DFT results

Sc2CuGeN4 (space group P-6m2) by PET-OMAD-S (machine-learned potential) (remark: without LO-TO splitting) => top optical phonon 614 cm-1
SnNi2 (space group P6_3/mmc) by PET-OMat-S (machine-learned potential) => volume 14 Å³/atom